Calculated properties

crystal; symmetry; theory; result
CsYZnTe₃; No. 63; HSE06; "theoretical minimum direct band gap 2.14 eV; bandgap calculated with spin–orbit coupling (SOC) 1.87 eV; theoretical lowest direct bandgap including spin-orbit interaction 1.90 eV"
Na3ScF7; Cm; HSE06; theoretical energy gap for one spin direction 9.54 eV